Calculations on a gaseous Kr(g) atom (lowest-lying state identified in unrestricted calculations) with scalar-relativistic r²SCAN yield a net number of unpaired spins of 0.00 and a highest occupied orbital energy of -9.65 eV.
With HSE06 on r²SCAN geometries, we obtain for an O atom (bonded to 1 In, 1 Ga and 2 Zn; 2.96 Å from the defect) at an O vacancy holding one H (charge +1; as H on metal; the missing O was bonded to 2 In, 1 Ga and 1 Zn; nearest metals Zn at 1.9 Å, In at 2.2 Å, Ga at 2.4 Å, In at 2.6 Å and Zn at 3.1 Å) in amorphous oxide with a metal composition of In:Ga:Zn = 2:1:2 (remark: such values missed their lab check; a learned potential made the glass) a ¹⁷O C_Q of -1.45 MHz.